Simulation summary

Task: estimate the TPSS result for cubic perovskite BaMoO₃ (+1% biaxial strain in the (110) plane) (remark: doubtful: the k-mesh, or the interpolation on it, may be too coarse).
Answer: density of states within about 0.2 eV of the Fermi level 0.379 states/eV per atom